DFT results

Formula & Symmetry & Theory & Mean bond length at the V site for 14-fold coordination [Å] \\
\hline
Pd$_{3}$VTi$_{5}$ & Fmm2 & DFT (r2SCAN) & 2.903 \\
W$_{4}$V$_{4}$Hf & Imm2 & DFT (r2SCAN) & 2.881 \\